First-principles data

Within r2SCAN+U+rVV10, LiMnSi2O6 (Cmc21) is found to have a calculated least direct gap of 3.12 eV.
Fe2O3 (iron sesquioxide) (Cc) was studied in GGA-PBE, where its density equals 3.52 g/cm³, its energy above competing phases equals 29 meV/atom and its cohesive energy equals 5.09 eV/atom. As measured, Fe2O3 (R-3c) has a cohesive energy of 2404.3 kJ/mol (298.15 K, atomisation enthalpy at 298 K). As measured, Fe2O3 (hematite, R-3c) has a density of 5.26 g/cm³ (specific gravity).
Tl4Ca3O9 (C2/m) was studied in HSE06 hybrid DFT, where its calculated least direct gap equals 2.24 eV, its density equals 8.11 g/cm³ and its energy above competing phases equals 11 meV/atom.
Fe3V2SbO12 (Cc) was studied in a study of an altermagnet's splitting in HSE06 (with r2SCAN+U's k-mesh correction) (remark: from a coarse k-mesh), where its mean altermagnetic splitting in HSE06 equals 0.098 eV.